Simulation summary

Crystal	Space group	System	Functional	Theoretical direct gap Eg,dir [eV]
pyrite-type CdSe2	Pa-3	+1% biaxial strain in the (001) plane	PBE	0.904